| compound | system | method | remark | result |
|---|---|---|---|---|
| the aqueous cleavage of the Ge-S bond of GeH2(OH)-SGeH3 (a cluster model of GeS2) by water | 3 further explicit waters, in pure water, associative path | ωB97M-V/SMD//B3LYP-D4 | this method missed its lab check; the change with temperature is unreliable; rough, as its top isn't a saddle | log10 of the reaction rate per bond in 1/s from the Eyring equation for pure water at 80 °C -2.3; log10 of the reaction rate per bond in 1/s from the Eyring equation for pure water at 160 °C -1.1 |
| Si-Si bond cleavage in SiF$_{3}$-Si(OH)$_{3}$ (a cluster model of silicon) by HF in aqueous solution | 3 extra explicit H2O, [etchant] = 1 M, associative pathway | PBE0-D3(BJ)/SMD//B3LYP-D4 | this method missed its lab check; the change with temperature is unreliable | log10 k (Eyring, per bond, k in s⁻¹, 80 °C, 1 M etchant) -3.6 |
| the aqueous cleavage of the Zr-O bond of Zr(OSiH3)2(OH)-OSiH3 (a cluster model of a silicate of Zr) by HCl | 3 further explicit waters, etchant at 1 mol/L, its parts already together, a path on which the metal first binds the new group | LC-ωPBE-D3(BJ)/SMD//B3LYP-D4 | this method missed its lab check; the change with temperature is unreliable; B3LYP-D4 and ωB97M-V disagree, so the saddle may be misplaced; the metal has fewer neighbors than in many solids, so may react far more easily than its film; the metal may hold too few waters; ωB97M-V's barriers on metals are below measured ones; forms with a further bridge, which can be much lower, were left out | decadic logarithm of the Eyring–Polanyi rate per bond in s⁻¹ at 80 °C with the pre-formed etchant complex at 1 mol dm⁻³ 4.3 |
| the aqueous cleavage of the Ge-Ge bond of GeH2(GeH3)-GeH3 (a cluster model of germanium) by OH⁻ | 4 further explicit waters, etchant at 1 mol/L, direct path with no adduct | LC-ωPBE-D3(BJ)/SMD//B3LYP-D4 | this method missed its lab check; the change with temperature is unreliable; ωB97M-V's barriers for Ge and SiGe are far above those from measured etch rates | log10 k (Eyring, per bond, k in s⁻¹, 80 °C, 1 M etchant) -5.9 |
| the aqueous cleavage of the Si-O bond of Si(CH3)2(OH)-OSiH3 (a cluster model of a low-k organosilicate) by H3PO4 with H3O⁺ | 3 further explicit waters, etchant at 1 mol/L, its parts already together, direct path with no adduct | LC-ωPBE-D3(BJ)/SMD//B3LYP-D4 | this method missed its lab check; the change with temperature is unreliable | decadic logarithm of the Eyring–Polanyi rate per bond in s⁻¹ at 80 °C with the pre-formed etchant complex at 1 mol dm⁻³ -1.5; decadic logarithm of the Eyring–Polanyi rate per bond in s⁻¹ at 160 °C with the pre-formed etchant complex at 1 mol dm⁻³ -0.8 |
| reaction Si(SiH$_{3}$)(OH)$_{2}$-SiH$_{3}$ + HF$_{2}$⁻ (Si-Si cleavage, aqueous, Si cluster model) | 2 extra explicit H2O, [etchant] = 1 M, associative pathway | r2SCAN-D4/SMD//B3LYP-D4 | this method missed its lab check; the change with temperature is unreliable | log10 k (Eyring, per bond, k in s⁻¹, 80 °C, 1 M etchant) 3.7 |
| water attack on the Si-H bond of the SiH(GeH$_{3}$)$_{2}$-H cluster (model for SiGe), aided by H$_{3}$PO$_{4}$, in aqueous solution | 1 M etchant, +3 explicit H2O, direct reaction, no adduct formed | ωB97M-V/C-PCM//B3LYP-D4 | this method missed its lab check; the change with temperature is unreliable | log10 k (Eyring, per bond, k in s⁻¹, 80 °C, 1 M etchant) -10.8; log10 k (Eyring, per bond, k in s⁻¹, 160 °C, 1 M etchant) -8.2 |
| aqueous oxidation of the Si-Si bond of SiH2-SiH2 in the ring SiH2(SiH2)5 (a cluster model of amorphous silicon) by peracetic acid | one-step oxidation, [etchant] = 1 M, 3 extra explicit H2O | ωB97M-V/C-PCM//B3LYP-D4 | this method missed its lab check; the change with temperature is unreliable | log10 k (Eyring, per bond, k in s⁻¹, 80 °C, 1 M etchant) -7.6 |
| breaking of the Hf-O bond by HF(aq) in hafnium silicate modeled as the cluster Hf(OSiH$_{3}$)$_{2}$(OH)-OSiH$_{3}$ | 3 additional explicit water molecules, 1 M etchant, pathway in which the metal first binds the incoming group | r2SCAN-D4/SMD//B3LYP-D4 | this method missed its lab check; the change with temperature is unreliable; the metal has fewer neighbors than in many solids, so may react far more easily than its film; the metal may hold too few waters; ωB97M-V's barriers on metals are below measured ones; forms with a further bridge, which can be much lower, were left out | log10 k (Eyring, per bond, k in s⁻¹, 80 °C, 1 M etchant) 3.8 |
| Si-Br bond cleavage in Si(SiH$_{3}$)$_{3}$-Br (cluster model of halogen-etched Si) by aqueous OH⁻ | with 1 more explicit water and 1 M etchant, direct path bypassing any adduct | r2SCAN-D4/SMD//B3LYP-D4 | this method missed its lab check; the change with temperature is unreliable; rough, as its top isn't a saddle; with so few waters the barrier may be far off | log10 k (Eyring, per bond, k in s⁻¹, 80 °C, 1 M etchant) 7.4 |
| oxidation of the Ge–Si bond in the SiGe cluster model GeH$_{2}$(SiH$_{3}$)-SiH$_{3}$ by H$_{2}$O$_{2}$ in aqueous solution | 4 extra explicit H2O, [etchant] = 1 M, multistep oxidation pathway | ωB97M-V/C-PCM//B3LYP-D4 | this method missed its lab check; the change with temperature is unreliable; ωB97M-V's barriers for Ge and SiGe are far above those from measured etch rates | log10 k (Eyring, per bond, k in s⁻¹, 80 °C, 1 M etchant) -8.0 |
| the aqueous cleavage of the Ge-O bond of GeH(SiH3)2-OH (a cluster model of SiGe) by HF | 3 further explicit waters, etchant at 1 mol/L, associative path | ωB97M-V/C-PCM//B3LYP-D4 | this method missed its lab check; the change with temperature is unreliable | log10 k (Eyring, per bond, k in s⁻¹, 80 °C, 1 M etchant) 1.2 |